In the lab, unstrained CdO (rock-salt, Fm-3m) shows a density of 8.15 g/cm³. When cadmium oxide (CdO) in Fm-3m, #225 (+0.8% biaxial strain in the (001) plane) is calculated with r2SCAN, the mass per unit volume is 8.023 g/cm3, the nearest-neighbor distance averaged over all atoms is 2.344 Å, the distance from oxygen to the closest atom in its first coordination shell is 2.344 Å, the distance from oxygen to the furthest atom in its first coordination sphere is 2.381 Å and the (001) out-of-plane strain is -0.773 %.

We ran r2SCAN on intermetallic ZrRuFeSn in P-43m, #215 and found that its mass per unit volume is 9.620 g/cm3, its nearest-neighbor distance averaged over all atoms is 2.717 Å and its cell parameter a is 6.327 Å.

When Ba4Pd in Fdd2 is calculated with r2SCAN, the mass per unit volume is 4.012 g/cm3, the nearest-neighbor distance averaged over all atoms is 3.152 Å, the cell parameter a is 15.14 Å, the cell length b is 15.54 Å, the cell length c is 9.226 Å and the ⟨d_NN⟩ (Pd site, 6-fold coordination) is 3.175 Å.

When Ti8MoWIr6 in I4/mmm is calculated with r2SCAN, the mass per unit volume is 12.45 g/cm3, the nearest-neighbor distance averaged over all atoms is 2.673 Å, the cell parameter a is 4.441 Å, the cell length c is 24.55 Å and the ⟨d_NN⟩ (Ir site, 14-fold coordination) is 2.877 Å.

When NbMoW2Ru4Co8 in I4mm, #107 is calculated with r2SCAN, the mass per unit volume is 12.01 g/cm3, the nearest-neighbor distance averaged over all atoms is 2.538 Å, the cell parameter a is 5.213 Å, the cell length c is 14.58 Å and the ⟨d_NN⟩ (Mo site, 12-fold coordination) is 2.597 Å.

We ran r2SCAN on AlBNSb in P3m1, #156 and found that its mass per unit volume is 4.793 g/cm3, its nearest-neighbor distance averaged over all atoms is 1.986 Å, its cell parameter a is 3.248 Å, its cell length c is 19.75 Å and its first-shell ⟨d⟩ at the Sb site is 2.517 Å.

We ran r2SCAN on silver iridium bromide (Ag2IrBr6) in Fm-3m, #225 and found that its mass per unit volume is 6.064 g/cm3, its nearest-neighbor distance averaged over all atoms is 2.681 Å, its cell parameter a is 9.906 Å and its ⟨d_NN⟩ (Ag site, 12-fold coordination) is 3.502 Å.

When intermetallic Ta3Mn5Co3Zn in P3m1, #156 is calculated with PBEsol, the mass per unit volume is 12.02 g/cm3, the nearest-neighbor distance averaged over all atoms is 2.436 Å, the cell parameter a is 4.694 Å, the cell length c is 7.674 Å and the ⟨d_NN⟩ (Ta site, 16-fold coordination) is 2.785 Å.

When Ru3Ge in P63/mmc is calculated with r2SCAN, the mass per unit volume is 11.35 g/cm3, the nearest-neighbor distance averaged over all atoms is 2.634 Å, the cell parameter a is 5.461 Å, the cell length c is 4.256 Å and the ⟨d_NN⟩ (Ru site, 12-fold coordination) is 2.692 Å.

We ran HSE06+D3 on InGa3Te4 in R3m and found that its mass per unit volume is 5.364 g/cm3, its nearest-neighbor distance averaged over all atoms is 2.620 Å, its cell parameter a is 4.146 Å, its cell length c is 52.04 Å and its ⟨d_NN⟩ (Te site, 3-fold coordination) is 2.716 Å.

As measured, HfCo2Sn (Fm-3m) has a density of 11.56 g/cm³ (AlCu2Mn type, X-ray density) and a = 6.218 Å (298 K). We ran PBEsol on L21 HfCo2Sn and found that its mass per unit volume is 11.74 g/cm3, its nearest-neighbor distance averaged over all atoms is 2.671 Å, its cell parameter a is 6.169 Å and its ⟨d_NN⟩ (Hf site, 8-fold coordination) is 2.671 Å.